First-principles data

Formula, Symmetry, Case, Theory, Result, measured
ScAs, P63/mmc, started as NiAs type, GGA-PBE, density of states N(E) averaged over approximately E_F ± 0.2 eV 0.183 states/eV per atom, -
L10 NiFe, P4/mmm, -, GGA-PBE, density of states N(E) averaged over approximately E_F ± 0.2 eV 0.636 states/eV per atom; average Fermi velocity 4.658 10⁵ m/s; spin polarisation near the Fermi level -45.38 %; largest local magnetic moment (spin contribution) 2.630 Bohr magnetons; total energy with respect to the CuPt structure type -70.25 meV/atom, "Fe0.5Ni0.5 (alloy, Fm-3m): ordered moment = 2.6 μB (for Fe, neutron diffraction and magnetometry)"
orthorhombic Al7Co, "Pmmm, no. 47", (001) in-plane biaxial strain of +1.5%, LDA, density of states N(E) averaged over approximately E_F ± 0.2 eV 0.349 states/eV per atom; energy relative to the unstrained structure 4.009 meV/atom; half-trace of the in-plane stress tensor (compression negative) 2.949 GPa, -
hexagonal BiAu2, "P63/mmc, no. 194", 0.5 GPa, PBE+D3, density of states N(E) averaged over approximately E_F ± 0.2 eV 0.370 states/eV per atom, -
cubic RuPbO3, "Pm-3m, no. 221", -, r²SCAN, density of states N(E) averaged over approximately E_F ± 0.2 eV 0.271 states/eV per atom; spin polarisation near the Fermi level -51.29 %; largest local magnetic moment (spin contribution) 1.588 Bohr magnetons, -
hexagonal palladium silicide (Pd2Si), "P63/mmc, no. 194", -, revTPSS, density of states N(E) averaged over approximately E_F ± 0.2 eV 0.445 states/eV per atom, -
delta-titanium hydride, "Fm-3m, no. 225", -, GGA-PBE, density of states N(E) averaged over approximately E_F ± 0.2 eV 0.584 states/eV per atom; average Fermi velocity 1.896 10⁵ m/s; ħω_p (directional average) 2.856 eV; (ρλ)_avg over directions 10.94 10⁻¹⁶ Ω m², -
tetragonal NbTaC2, "P4/mmm, no. 123", (110) in-plane biaxial strain of +1%, GGA-PBEsol, density of states N(E) averaged over approximately E_F ± 0.2 eV 0.340 states/eV per atom; average Fermi velocity 8.552 10⁵ m/s; energy relative to the unstrained structure 5.364 meV/atom; half-trace of the in-plane stress tensor (compression negative) 7.656 GPa, -
RuFe2Ni, P4/mmm, "+3% uniaxial strain along [001], other dimensions held", RPBE, density of states N(E) averaged over approximately E_F ± 0.2 eV 1.548 states/eV per atom; average Fermi velocity 1.922 10⁵ m/s; spin polarisation near the Fermi level -16.19 %; largest local magnetic moment (spin contribution) 2.507 Bohr magnetons, -
VHfSe4, -, "freestanding sheet, cell parameters taken from HfVS4", GGA-PBEsol, density of states N(E) averaged over approximately E_F ± 0.2 eV 0.538 states/eV per atom; spin polarisation near the Fermi level 36.33 %; largest local magnetic moment (spin contribution) 0.821 Bohr magnetons, -
cubic ZnLa3, "Pm-3m, no. 221", -, optB88-vdW, density of states N(E) averaged over approximately E_F ± 0.2 eV 1.195 states/eV per atom, -
rock-salt HfN, Fm-3m, "+2.25% biaxial strain in the (001) plane, other dimensions held", GGA-PBE, density of states N(E) averaged over approximately E_F ± 0.2 eV 0.329 states/eV per atom; average Fermi velocity 10.10 10⁵ m/s; energy relative to the unstrained structure 23.47 meV/atom; half-trace of the in-plane stress tensor (compression negative) 13.26 GPa, -